amorphous gallium zinc oxide with an atomic Ga:Zn ratio of 1:1, Ga atom (bonded to 5 O; 3.27 Å from the defect) at an O vacancy holding one H (charge +1; as H on metal; the missing O was bonded to 1 Ga and 3 Zn; nearest metals Zn at 2.0 Å, Zn at 2.0 Å, Ga at 2.1 Å, Zn at 2.1 Å and Ga at 3.2 Å) by r2SCAN (remark: such values missed their lab check; a learned potential made the glass) -> ⁷¹Ga C_Q -24.1 MHz, η (EFG) 0.28
amorphous In-Ga-Zn oxide (In:Ga:Zn = 3:2:1), O atom (bonded to 1 In, 1 Ga and 1 Zn at 1.88 to 2.11 Å), defect-free, quenched sample 3 by HSE06 on r2SCAN geometries (remark: such values missed their lab check; a learned potential made the glass) -> nuclear quadrupole coupling constant C_Q of ¹⁷O 2.75 MHz
slab model of the monoclinic Hf0.5Zr0.5O2 (001) surface (P21/c, free-standing, 6 cation layers), Hf–Zr plane-alternated film, 2×1 periodicity, bare, 2 Sc_Hf and 1 V_O per cell of area 53 Å², dopants in the surface cation layer on the lower-vacuum-level side of the undoped film by PBEsol on r2SCAN+rVV10 geometries (remark: not checked against measurements) -> Sc solution energy with bixbyite Sc2O3 as source and monoclinic HfO2 as sink -0.211 eV per Sc, ΔE_vac(doped) − ΔE_vac(undoped), both taken as the originally higher-E_vac face minus the originally lower one 0.25 eV
ordered Mg0.5Zn0.5Se in P-4m2, Ge atom occupying a Se lattice site (Ge_{Se}), ordered compound, μ_i set to the pure elements by rev-vdW-DF2 with HSE06 band edges (remark: not checked against measurements) -> formation energy with the Fermi level at midgap 3.98 eV, energetically most favorable charge state, Fermi level halfway between VBM and CBM 0.00 e
gas-phase formation of WH2(O)2 and AlH2Cl from WH(O)2Cl and AlH3 via ligand exchange by CCSD(T)//ωB97X-D3(BJ) (remark: not checked against measurements; its basis overbinds saddles with such heavy atoms, so the barrier is probably too low) -> 298 K enthalpy of the transition structure for elementary step 2 of 2 on the singlet PES relative to infinitely separated reactants -117.7 kJ mol⁻¹
gas-phase abstraction from Al(CH3)2Cl by atomic fluorine to form Al(CH2)(CH3)Cl and HF by transition-state theory with Eckart tunneling on CCSD(T)//ωB97X-D3(BJ) (remark: this method's rates of abstraction were about tenfold off measurements; in ωB97M-V at 300 °C it's limited by collisions, so only an upper bound; overstated, as the saddle lies below the reactants; the pair may be trapped as a complex) -> log10 of the high-pressure-limit rate constant (cm³ molecule⁻¹ s⁻¹) at 100 °C -9.3, log10 of the high-pressure-limit rate constant (cm³ molecule⁻¹ s⁻¹) at 200 °C -9.2, log10 of the high-pressure-limit rate constant (cm³ molecule⁻¹ s⁻¹) at 300 °C -9.2, log10 of the high-pressure-limit rate constant (cm³ molecule⁻¹ s⁻¹) at 400 °C -9.1
first intermediate in the aqueous cleavage of the Si-O bond of Si(OH)3-OC2H5 (a cluster model of deposited SiO2) by HF, 3 further explicit waters, etchant at 1 mol/L, associative path; at this point: adduct by ωB97M-V/SMD//B3LYP-D4 -> bond order (Wiberg) of the Si–O linkage to the departing fragment 0.55, partial charge on the central Si from IAO population analysis 1.90 e, charge of the departing O atom in the intrinsic atomic orbital basis -0.75 e, WBI(Si–F, new bond) 0.47
one Mg atom on free-standing monolayer 1T-PtSe2 with one Pt vacancy, where it lands from below by r2SCAN+rVV10 -> Mg Bader charge 1.55 e, Hirshfeld moment on Mg 0.04 Bohr magnetons, net magnetic moment (spin) 2 Bohr magnetons, shortest Mg-Pt distance 2.51 angstrom, shortest Mg-Se distance 2.55 angstrom
4H-SiC in P63mc, P on Si's site next to a vacancy of C, on the hexagonal site of Si and the quasi-cubic site of C, net spin 0 μB at charge +3 and 1 μB at charge +2, in a metastable form at charge +2 by HSE06 (remark: the pair isn't bound at some charges) -> total mass-weighted distortion ΔQ (+3/+2) 1.89 amu^½ Å, maximum atomic displacement between charge states +3 and +2 0.21 angstrom
amorphous indium gallium oxide with an atomic In:Ga ratio of 1:1, O atom (bonded to 3 In; 2.67 Å from the defect) at interstitial H (charge -1; as a hydroxyl; nearest metals Ga at 2.6 Å, In at 2.6 Å, In at 2.6 Å, Ga at 3.1 Å and In at 3.2 Å) by r2SCAN (remark: not checked against measurements; a learned potential made the glass; it may ionize in a larger cell; metals trap two of the electrons, and in HSE06 such forms are almost never as stable as charge +1; includes a lasting rearrangement of the glass; without the cell's charged background, about 0.2 eV higher per unit of positive charge; with the core hole its sign may differ) -> initial-state contribution to the O 1s binding energy shift from the average over O atoms in the defect-free film -0.56 eV, O 1s binding energy shift without final-state effects, relative to the same atom in the absence of the defect -0.26 eV
amorphous In-Ga-Zn oxide (In:Ga:Zn = 2:1:2), O atom (bonded to 2 In and 2 Zn; 2.36 Å from the defect) at an O vacancy (charge +2; the missing O was bonded to 2 In, 1 Ga and 1 Zn; nearest metals Ga at 1.6 Å, Zn at 1.9 Å, In at 2.5 Å, In at 2.7 Å and In at 3.3 Å) by r2SCAN (remark: not checked against measurements; a learned potential made the glass; includes a lasting rearrangement of the glass; without the cell's charged background, about 0.2 eV higher per unit of positive charge; with the core hole its sign may differ) -> initial-state contribution to the O 1s binding energy shift from the average over O atoms in the defect-free film -0.24 eV, O 1s binding energy shift without final-state effects, relative to the same atom in the absence of the defect 0.39 eV
solid C12H24B2O4 (SMILES CC1(C)OB(B2OC(C)(C)C(C)(C)O2)OC1(C)C), molecular crystal, space group P21/c, 2 formula units per primitive cell, an ordered model of a disordered crystal by PBE0-D4//rev-vdW-DF2 (remark: the same calculation in rev-vdW-DF2 missed its lab check on differences between like compounds) -> static sublimation energy without vibrational contributions 92.3 kJ mol⁻¹, molar sublimation enthalpy Δ_subH_m(298 K) 88.2 kJ mol⁻¹, D4 dispersion contribution to the static sublimation energy 98.1 kJ mol⁻¹
reaction CH3CH2I* → CH3CHI* + H* on Ru(0001) precovered with 0.6 p-cymene per nm², 1.59 nm² cell, cymene: p-cymene by r2SCAN+rVV10//rev-vdW-DF2 (remark: the same calculation in rev-vdW-DF2 missed its lab check on clean surfaces' barriers; only an estimate, as no saddle converged; further bonds break past the saddle; the top lies below the separated reactants or products) -> activation energy from the adsorbed reactant 0.39 eV, reverse activation barrier from the separately adsorbed products -1.13 eV
cubic diamond (C), N-Si pair (N_{C}–Si_{C}), charge 0, spin 1/2, about Cs symmetry, nucleus: C with 4 C at 1.49 to 1.55 Å, 1.49 Å from the atom with the most spin by HSE06 -> A(¹³C) principal value (smallest in magnitude) -16.7 MHz, middle principal component of the carbon-13 HFC tensor (ordered by magnitude) -18.6 MHz, largest-magnitude principal component of the carbon-13 HFC tensor -19.7 MHz, core polarisation term of the ¹³C isotropic HFCC 3.29 MHz
α-cristobalite SiO2(101) with 4.9 single silanols per nm², band of the O-H stretch of weakly hydrogen-bonded OH bonded to Si (the higher in wavenumber of 2 such; 4 modes per cell) at the reacting site after the step O-MoOCl3* + H2O → O-MoOCl2(OH)* + HCl (earlier: MoOCl4 binds at O-H and loses Cl as HCl), 1.6 nm² cell by rev-vdW-DF2 (remark: such values missed their lab check in r2SCAN+rVV10; the product may have lower forms) -> intensity-weighted harmonic frequency ΣI_iω_i/ΣI_i 3579 cm-1
V_O–H complex near the o-HfO2(100)/a-SiO2 interface, in o-HfO2, 0.3 Å away from interface 1 by r2SCAN (remark: one site in one model; shallow levels aren't counted; the passivant doesn't stay bonded at the defect; includes a wider rearrangement of the stack; its depth differs with its charge) -> favored charge state at E_F = E_V of orthorhombic HfO2 3 e, most stable charge state for E_F at the conduction band minimum of orthorhombic HfO2 -1 e
NiAl(100), Al-terminated: cyclo[C(CHCH)CCCHCH]* → CHCHCCHCHCC* by RPBE//rev-vdW-DF2 -> activation energy from the adsorbed reactant 2.07 eV
HfO2(-111) (monoclinic, hydroxylated, 2.3 terminal OH nm⁻² + 2.3 bridging OH nm⁻²), surface O atom (bonded to 2 H and Hf; donating an H bond to Cl; 0.4 Å above the adsorbate-free surface's top heavy atom) beside intact adsorbed NbCl5, 0.76 nm⁻² coverage by HSE06 ΔSCF on r2SCAN+rVV10 geometries (remark: its lab check passed, but had no case like this; a bond of the surface opens) -> BE(O 1s) relative to E_vac of the surface prior to adsorption (single-line experimental calibration) 538.88 eV, O 1s CLS relative to the substrate component 3.68 eV
β-Si3N4(10-10) with 4.5 NH2 and 4.5 NH per nm², etch step (*N)2SiF2 + HF(g) → (*N)SiF3 + *NH (HF breaking the Si-N back bond, with a neighbouring group of the surface as the proton's relay; once the site has reacted with 1 HF), 1.32 nm² cell by HSE06-D3(BJ)//r2SCAN+rVV10 (remark: not checked against measurements; other bonds change too) -> reaction energy ΔE at the best site identified (product minus isolated reactants) -1.17 eV
initially bare TiN(100), then modified (N replaced by 3 F: 1.4 per nm²), recoil ejection of TiF from the surface, kick along the outward normal to the group TiF as a whole, which has 4 Ti-N and 1 Ti-F bonds to the surface and whose Ti lies 1.79 Å below the highest atom, 0.71 nm² cell at 0 K, one trajectory after a recoil of 8.397 eV by r2SCAN molecular dynamics -> local moment μ(TiF) (within atomic spheres, t = 10.41 fs) 0.00 Bohr magnetons, local moment μ(TiF) (within atomic spheres, t = 22.28 fs) 0.73 Bohr magnetons, local moment μ(TiF) (within atomic spheres, t = 35.51 fs) 1.29 Bohr magnetons, local moment μ(TiF) (within atomic spheres, t = 50.51 fs) 1.58 Bohr magnetons, local moment μ(TiF) (within atomic spheres, t = 70.16 fs) 1.84 Bohr magnetons, local moment μ(TiF) (within atomic spheres, t = 92.61 fs) 1.89 Bohr magnetons
amorphous indium gallium oxide with an atomic In:Ga ratio of 2:1, O atom (neighbours Ga at 1.81 Å (which has 4 O), Ga at 1.91 Å (5 O), In at 2.18 Å (7 O); 3.74 Å from the defect) at an O vacancy holding one H (charge -1; as H on metal; the missing O was bonded to 1 In and 2 Ga; nearest metals In at 1.7 Å, Ga at 1.9 Å, Ga at 2.4 Å, In at 3.2 Å and Ga at 3.4 Å) by r2SCAN ΔSCF (remark: not checked against measurements; a learned potential made the glass; it may ionize in a larger cell; metals trap two of the electrons, and in HSE06 such forms are almost never as stable as charge +1; without the cell's charged background, about 0.2 eV higher per unit of positive charge) -> O 1s binding energy relative to the average for oxygen in the defect-free film 0.04 eV
amorphous In-Zn oxide (In:Zn = 2:1), O atom (neighbours In at 2.08 Å (which has 5 O), In at 2.18 Å (5 O), In at 2.24 Å (6 O), In at 2.53 Å (6 O); 1.98 Å from the defect) at an O vacancy (charge +2; the missing O was bonded to 3 In; nearest metals In at 2.0 Å, In at 2.0 Å, In at 2.2 Å, In at 3.4 Å and In at 3.4 Å) by r2SCAN (remark: not checked against measurements; a learned potential made the glass; without the cell's charged background, about 0.2 eV higher per unit of positive charge; with the core hole its sign may differ) -> initial-state contribution to the O 1s binding energy shift from the average over O atoms in the defect-free film 0.30 eV, O 1s binding energy shift without final-state effects, relative to the same atom in the absence of the defect 0.51 eV
amorphous indium zinc oxide with an atomic In:Zn ratio of 1:5, Zn atom (bonded to 4 O; 3.92 Å from the defect) at interstitial H (charge -1; as H on metal; nearest metals Zn at 1.7 Å, Zn at 1.8 Å, Zn at 2.2 Å, Zn at 2.7 Å and Zn at 2.7 Å) by LAK on r2SCAN geometries (remark: such values missed their lab check; a learned potential made the glass; usually not the lowest form at this charge) -> C_Q(⁶⁷Zn) 35.2 MHz
perovskite SrZrO3/BaZrO3 (111) superlattice, alternating 3 and 1 cation layers, zero stress, P21, pseudocubic a ≤ b ≤ c, monodomain at 0 K, clamped by r2SCAN+rVV10 with PBEsol's Born charges and ε∞ (remark: not checked against measurements; the cell is polar, so this may be a frozen ferroelectric's response) -> minimum eigenvalue of the total (electronic + ionic) dielectric tensor 32.8, intermediate principal value of the static permittivity tensor 37.6, maximum principal static relative permittivity 40.0